DFT results

With r2SCAN meta-GGA, we obtain for tetragonal YPt$_2$In$_7$ (space group I4/mmm, #139) an indium 5p occupation number per atom of 2.0 and a DOS-weighted average of E − E$_F$ over occupied In 5p states of -3.46 eV.

With r2SCAN meta-GGA, we obtain for monoclinic Cu$_3$O$_4$ (space group P2$_1$/c, #14) a magnetic polarization J of 0.13 T and a P(E$_F$) of 52 %.

Calculations on cubic TaRuRhIn (space group F$\bar{4}$3m, #216) with r2SCAN meta-GGA yield a DOS at the Fermi level of 0.50 per eV per atom.

With HSE06 hybrid DFT, we obtain for orthorhombic Fr$_2$Rh$_3$Se$_4$ (space group Fmmm, #69) a magnitude of the largest Rh magnetic moment within atomic spheres of 0.76 μB and a magnitude of the largest Se magnetic moment within atomic spheres of 0.10 μB.

Calculations on orthorhombic Hf$_3$CrB$_7$ (space group Cmcm, #63) with r2SCAN meta-GGA yield a mean atomic volume of 9.8 A^3/atom.

With r2SCAN+rVV10, we obtain for orthorhombic RaLuCuSe$_3$ (space group Cmcm, #63) a lutetium 5d occupation number per atom of 2.0, a lutetium 4f occupation number per atom of 14, a barycentre of the filled part of the Lu 4f band referenced to the valence band edge E$_v$ of -4.93 eV, a copper 3d occupation number per atom of 9.8, a barycentre of the filled part of the Cu 3d band referenced to the valence band edge E$_v$ of -1.89 eV and a selenium 4p occupation number per atom of 5.0.

Calculations on La2Pd3Au (space group Fmmm) with r2SCAN meta-GGA yield a 400–700 nm absorption cross section per volume of a sphere in water in the small-particle limit of 15 μm²/μm³ and a 700–1350 nm absorption cross section per volume of a sphere in water in the small-particle limit of 7.4 μm²/μm³.

With r2SCAN+U, we obtain for monoclinic BaCuPuO$_5$ (space group C2/c, #15) a Cu spin moment magnitude (with SOC) of 0.55 μB and a Pu spin moment magnitude (with SOC) of 1.95 μB.